Within v2-sregTM, ZrNb2ReS8 [P3m1] is found to have a DOS within ~0.4 eV of EF of 0.597 states/eV per atom, a near-EF spin polarization of 0.77 % and a maximum spin magnetic moment on a single atom of 0.274 μ_B. Within rev-vdW-DF2, MnPb2 [I4/mcm] (on the lattice of MnSn2) is found to have a DOS within ~0.4 eV of EF of 0.664 states/eV per atom, a near-EF spin polarization of -19.22 % and a maximum spin magnetic moment on a single atom of 2.388 μ_B. Within HSE06+D3(BJ), 1T-PtSe2 [P-3m1] (remark: doubtful: it relaxed to a cell whose proportions differ from the given one's by over 8%) is found to have a DOS within ~0.4 eV of EF of 0.178 states/eV per atom and an ω_max(Γ) of the simulation cell of 241.3 cm-1. Pb4S3Se3Te2 [P3m1] was studied in rVV10, where its DOS within ~0.4 eV of EF equals 0.773 states/eV per atom. MnZnCo2Se4 [P-42m] was studied in revTPSS, where its DOS within ~0.4 eV of EF equals 0.702 states/eV per atom, its near-EF spin polarization equals -6.47 % and its maximum spin magnetic moment on a single atom equals 4.051 μ_B. BaGd2O3 [C2/m] was studied in PBEsol+U+SOC, where its DOS within ~0.4 eV of EF equals 0.350 states/eV per atom, its maximum spin magnetic moment on a single atom equals 6.873 μ_B and its largest absolute orbital contribution to an atom's magnetic moment equals 0.002 μ_B. Within DFT (r2SCAN), CrPd4Au [Pmmm] is found to have a DOS within ~0.4 eV of EF of 0.950 states/eV per atom, a near-EF spin polarization of 39.98 %, an ω_max(Γ) of the simulation cell of 247.6 cm-1 and a maximum spin magnetic moment on a single atom of 3.397 μ_B. Within TPSS, ZrTiN2 [P-6] is found to have a DOS within ~0.4 eV of EF of 0.588 states/eV per atom.